Simulation summary

| compound | functional | remark | forward barrier Ea,fwd, referenced to the adsorbed reactant [eV] |
|---|---|---|---|
| the reaction Co(CH2CHCH2)(CO)* → Co(CH2CHCH2)* + CO* on Co(0001) | r2SCAN+rVV10//rev-vdW-DF2 | the same calculation in rev-vdW-DF2 missed its lab check | 0.26 |